Within transition-state theory on HSE06-D3(BJ)//r²SCAN+rVV10, the reaction O-H* + Ru(EtCp)2 → O-Ru(EtCp)* + EtCpH (Ru(EtCp)2 = bis(ethylcyclopentadienyl)ruthenium) at a full inhibitor layer of (dimethylamino)trimethylsilane (bound by SiMe3(NMe2) + H* → SiC3H9* + C2H7N; 2.5 per nm²) on amorphous Si$_2$N$_2$O substrate exposing 1.7 NH$_2$, 3.4 OH and 3.4 NH sites per square nanometer (A = 1.18 nm², P = 10 Pa) (remark: not checked against measurements; from a constrained structure, not a true saddle; its edge-sharing tetrahedra may be unusually reactive; one patch of a glass that a learned potential made; the slab has a lower form; with estimated vibrations) is found to have a base-10 logarithm of the unimolecular rate constant from the adsorbed state in s⁻¹ at 250 °C of -35.7.

The reaction [C6H6N]* + Ru(acac)2(CO)2 → [C6H6N]Ru(acac)2(CO)* + CO (Ru(acac)2(CO)2 = bis(acetylacetonato)dicarbonylruthenium) at a full inhibitor layer of aniline (bound by aniline → C6H6N* + ½ H2; 4.5 per nm²), less one molecule per cell, on bare TiN(100) (1.78 nm² cell, gas at 10 Pa) was studied in transition-state theory on rev-vdW-DF2//r²SCAN+rVV10 (remark: not checked against measurements; with estimated vibrations), where its Arrhenius activation energy at 250 °C, relative to the adsorbed state equals 2.75 eV, its base-10 logarithm of the unimolecular rate constant from the adsorbed state in s⁻¹ at 250 °C equals -16.8, its log10(k_−1/s⁻¹) for the reverse step at 250 °C equals 6.9 and its log10 of the reactive sticking coefficient at 250 °C equals -30.4.

The reaction HfCl4 → HfCl3* + Cl* at a full inhibitor layer of benzoic acid (bound by PhCOOH → C7H5O2* + ½ H2; 5.4 per nm²) on clean (111) surface of copper (1.48 nm² surface unit cell) was studied in r²SCAN+rVV10 (remark: not checked against measurements; an inhibitor lifts off the surface, over an unknown barrier; includes a rearrangement of the surface; the inhibitors move aside, over an unknown barrier; the top may be a constrained point on the way into the layer), where its apparent activation energy relative to the separated reactants equals 2.08 eV and its ΔE$_{TS}$, inhibited minus uninhibited surface, each at its best site equals 3.19 eV.

Within transition-state theory on r²SCAN+rVV10, the reaction Ru(EtCp)2 → C14H17Ru* + H* (by C-H scission; Ru(EtCp)2 = bis(ethylcyclopentadienyl)ruthenium) at a full inhibitor layer of butanethiol (bound by BuSH → C4H9S* + ½ H2; 6.1 per nm²), less one molecule per cell, on clean (110) surface of tungsten (A = 1.48 nm², P = 10 Pa) (remark: not checked against measurements; an unconfirmed saddle; the reference layer relaxed to a lower form; with estimated vibrations) is found to have an Arrhenius activation energy at 250 °C, relative to the adsorbed state of 1.23 eV, a log10 of the prefactor of the reaction from the adsorbed state in s⁻¹ at 250 °C of 12.6, a base-10 logarithm of the unimolecular rate constant from the adsorbed state in s⁻¹ at 250 °C of 0.8, a log10(k_−1/s⁻¹) for the reverse step at 250 °C of 8.1 and a log10 of the reactive sticking coefficient at 250 °C of -12.9.

Within transition-state theory on r²SCAN+rVV10, H2 adsorbed on Si(100)-(2×1), with one H on each dimer atom, carrying the product of Si-H* + Ru(tmm)(CO)3 → Si-Ru(CO)3(tmm·H)* (1.18 nm² surface unit cell) (remark: not checked against measurements; the precursor's own reaction is doubtful) is found to have a log10 A (s⁻¹), molecular desorption, 250 °C of 11.8, a log10 k$_{des}$ (k$_{des}$ in s⁻¹) for desorption of the intact molecule at 150 °C of 12.4, a log10 k$_{des}$ (k$_{des}$ in s⁻¹) for desorption of the intact molecule at 250 °C of 12.3, a log10 k$_{des}$ (k$_{des}$ in s⁻¹) for desorption of the intact molecule at 350 °C of 12.2 and a log10 k$_{des}$ (k$_{des}$ in s⁻¹) for desorption of the intact molecule at 450 °C of 12.1.

The reaction [C2H3O2]* + Ru(acac)2(CO)2 → [C2H3O2]Ru(acac)2(CO)* + CO (Ru(acac)2(CO)2 = bis(acetylacetonato)dicarbonylruthenium) at a full inhibitor layer of acetic acid (bound by AcOH + OH* → C2H3O2* + H2O; 0.7 per nm²) on methylated a-SiO$_2$ slab modeling SiOCH, bearing 2.8 Si-CH$_3$ groups and 1.4 OH groups per nm² (1.45 nm² surface unit cell) was studied in r²SCAN+rVV10 (remark: one patch of a glass that a learned potential made; the slab may have a lower form), where its interatomic distance between the reacting ruthenium and oxygen atoms at the transition state equals 2.13 Å and its interatomic distance between the reacting ruthenium and carbon atoms at the transition state equals 2.56 Å.

Within rev-vdW-DF2//r²SCAN+rVV10, the reaction [C2H5O]* + HfCl4 → Cl* + [C2H5O]HfCl3 at a full inhibitor layer of ethanol (bound by EtOH + OH* → C2H5O* + H2O; 3.4 per nm²), less one molecule per cell, on a-MoO$_3$ with 4.1 OH/nm² (Mo native oxide model) (1.46 nm² surface unit cell) (remark: not checked against measurements; in the adsorbed product the ligand only bridges to the surface; one patch of a glass that a learned potential made; other bonds change too) is found to have a ΔE, separated reactants → adsorbed products of -1.30 eV.

The reaction N-H* + Hf(NMe2)4 → N-Hf(NMe2)3* + HNMe2 (Hf(NMe2)4 = tetrakis(dimethylamido)hafnium) at a full inhibitor layer of pinacolborane (bound by HBpin + H* → BC6H12O2* + H2; 1.7 per nm²) on non-crystalline Si$_3$N$_4$ with 4.3 surface NH$_2$ and 4.3 surface NH per square nanometer (A = 1.16 nm², P = 10 Pa) was studied in transition-state theory on rev-vdW-DF2//r²SCAN+rVV10 (remark: not checked against measurements; its edge-sharing tetrahedra may be unusually reactive; one patch of a glass that a learned potential made; the slab has a lower form; with estimated vibrations), where its log10 of the net rate per site in s⁻¹ at 150 °C, for this reaction in the absence of competing ones equals -19.5, its log10 of the net rate per site in s⁻¹ at 250 °C, for this reaction in the absence of competing ones equals -17.4 and its log10 of the net rate per site in s⁻¹ at 350 °C, for this reaction in the absence of competing ones equals -15.9.

The reaction RuEt(CO)2* + H2 → RuH(CO)2* + C2H6 on hydroxylated monoclinic ZrO2(-111), with 4.5 bridging OH per nm², carrying the product of O-H* + RuCpEt(CO)2 → O-RuEt(CO)2* + CpH (A = 1.33 nm², P = 10 Pa) was studied in transition-state theory on r²SCAN+rVV10 (remark: not checked against measurements; a higher saddle may lie on the way; the reference surface relaxed to a lower form), where its log10 of the net rate per site in s⁻¹ at 150 °C, for this reaction in the absence of competing ones equals -4.5, its log10 of the net rate per site in s⁻¹ at 250 °C, for this reaction in the absence of competing ones equals -3.3, its log10 of the net rate per site in s⁻¹ at 350 °C, for this reaction in the absence of competing ones equals -2.4 and its log10 of the net rate per site in s⁻¹ at 450 °C, for this reaction in the absence of competing ones equals -1.8.

(cyclopentadienyl)indium adsorbed on a full inhibitor layer of butanethiol (bound by BuSH → C4H9S* + ½ H2; 5.9 per nm²) on clean (110) surface of molybdenum (A = 1.54 nm², P = 10 Pa) was studied in transition-state theory on rev-vdW-DF2//r²SCAN+rVV10 (remark: not checked against measurements; with estimated vibrations), where its common logarithm of the fraction of sites occupied by the intact molecule at equilibrium at 250 °C, disregarding reactions equals -10.6.

Within transition-state theory on r²SCAN+rVV10, the reaction [C2H3O2]* + MoO2Cl2 → Cl* + [C2H3O2]MoO2Cl* at a full inhibitor layer of acetic acid (bound by AcOH → C2H3O2* + ½ H2; 7.2 per nm²) on clean (111) surface of platinum (A = 1.67 nm², P = 10 Pa) (remark: not checked against measurements; a product has no bond to the surface, and might desorb; the product can fall back, so it assumes a further step that takes 1 s; with estimated vibrations) is found to have a log10 of the net rate per site in s⁻¹ at 250 °C, for this reaction in the absence of competing ones of -10.5, a log10 of the net rate per site in s⁻¹ at 400 °C, for this reaction in the absence of competing ones of -10.7 and a log10 of the net rate per site in s⁻¹ at 550 °C, for this reaction in the absence of competing ones of -11.1.

Within ωB97M-V//r²SCAN+rVV10, the reaction C2H5* + H2O → C2H6O + H* at a full inhibitor layer of iodoethane (bound by EtI → C2H5* + I*; 1.7 per nm²) on a-HfO$_2$ with an OH site density of 6.7 sites/nm² (1.19 nm² surface unit cell) (remark: r2SCAN+rVV10 missed its lab check on layers' densities and losses; one patch of a glass that a learned potential made) is found to have a transition-state energy relative to the adsorbed state of 2.08 eV, an apparent activation energy relative to the separated reactants of 1.28 eV and a ΔE, separated reactants → adsorbed products of -0.81 eV.

The reaction Hf(NEtMe)4 → Hf(NEtMe)3* + NEtMe* (Hf(NEtMe)4 = tetrakis(ethylmethylamido)hafnium) on clean tungsten-terminated WC(0001) (0.88 nm² surface unit cell) was studied in RPBE//r²SCAN+rVV10 (remark: r2SCAN+rVV10 missed its lab check on barriers; a lower, reacted state exists; crowded by its periodic images), where its transition-state energy relative to the adsorbed state equals 0.98 eV.

The reaction MoCl5 → MoCl4* + Cl* at a full inhibitor layer of aniline (bound by aniline → C6H6N* + ½ H2; 4.0 per nm²), less one molecule per cell, on Ru(0001), with a quarter layer of O in hcp hollows (2×2) (1.76 nm² cell) was studied in r²SCAN+rVV10, where its Bader partial charge on the reacting Ru atom in the transition-state structure equals 0.38 e, its Bader partial charge on the reacting O atom in the transition-state structure equals -1.07 e, its Bader partial charge on the reacting Mo atom in the transition-state structure equals 1.90 e and its Bader partial charge on the reacting Cl atom in the transition-state structure equals -0.44 e.

Bis(ethylcyclopentadienyl)ruthenium adsorbed on a full inhibitor layer of (dimethylamino)trimethylsilane (bound by SiMe3(NMe2) + H* → SiC3H9* + C2H7N; 2.8 per nm²) on hydroxylated wz-ZnO(0001) slab with a bridging OH surface density of 5.6 nm⁻² (A = 1.44 nm², P = 10 Pa) was studied in transition-state theory on optB88-vdW//r²SCAN+rVV10 (remark: not checked against measurements; the polar slab has an unscreened field; with estimated vibrations), where its common logarithm of the fraction of sites occupied by the intact molecule at equilibrium at 250 °C, disregarding reactions equals -8.8.

Within rev-vdW-DF2//r²SCAN+rVV10, tricarbonyl(cycloheptatriene)molybdenum adsorbed on bare cubic TaN(100), distorted (1.54 nm² surface unit cell) (remark: not checked against measurements; a structure isn't fully relaxed; its electronic state is in doubt; the adsorbed molecule has a nearly broken bond; the ideal slab's distortion is peculiar to this cell) is found to have a molecular adsorption energy (negative if bound) of -3.23 eV.

Tetrakis(dimethylamido)zirconium adsorbed on Ru(0001) surface covered by disordered RuO$_2$ with 3.8 OH/nm² (Ru native-oxide model) (1.57 nm² surface unit cell) was studied in r²SCAN+rVV10 (remark: not checked against measurements; includes a change of the surface's moments; includes a rearrangement of the surface; one patch of a glass that a learned potential made), where its molecular adsorption energy (negative if bound) equals -3.88 eV.

Within rev-vdW-DF2//r²SCAN+rVV10, the reaction [C4H9S]* + HfCl4 → Cl* + [C4H9S]HfCl3 at a full inhibitor layer of butanethiol (bound by BuSH → C4H9S* + ½ H2; 6.5 per nm²) on bare NiAl(110) (0.92 nm² cell) (remark: not checked against measurements) is found to have a ΔE, separated reactants → adsorbed products of -0.03 eV.

The reaction Ru(tmm)(CO)3 → Ru(tmm)(CO)2* + CO (Ru(tmm)(CO)3 = tricarbonyl(trimethylenemethane)ruthenium) on hydroxylated rutile SnO$_2$(110) with terminal and bridging OH at 4.7 and 4.7 per nm² respectively (1.29 nm² surface unit cell) was studied in r²SCAN+rVV10 (remark: sensitive to the slab's thickness), where its d$_{TS}$(Ru–O) of the bond formed in the reaction equals 2.69 Å, its Ru–C separation at the saddle point for the bond that breaks equals 2.72 Å, its lower bound on the saddle-point imaginary frequency equals 108 1/cm and its zero-point correction to the activation energy measured from the separated reactants equals -0.04 eV.

The reaction C10H23Si* + H2 → C10H24Si + H* at a full inhibitor layer of (dimethylamino)dimethyl(octyl)silane (bound by SiMe2(nOct)(NMe2) + H* → SiC10H23* + C2H7N; 2.7 per nm²) on a-Al$_2$O$_3$ with an OH site density of 7.2 sites/nm² (1.11 nm² surface unit cell) was studied in ωB97M-V//r²SCAN+rVV10 (remark: r2SCAN+rVV10 missed its lab check on layers' densities and losses; a lower path may exist; crowded by its periodic images; includes a surface proton's move; one patch of a glass that a learned potential made; other bonds change too; the slab has a lower form), where its transition-state energy relative to the adsorbed state equals 2.57 eV.

Within transition-state theory on HSE06-D3(BJ)//r²SCAN+rVV10, H2 adsorbed on wurtzite CoO(0001) with 5.7 bridging OH per nm² (a model of cobalt's native oxide), carrying the product of Mo(CO)6 → Mo(CO)5* + CO (A = 1.40 nm², P = 10 Pa) (remark: not checked against measurements) is found to have a common logarithm of the fraction of sites occupied by the intact molecule at equilibrium at 250 °C, disregarding reactions of -7.4.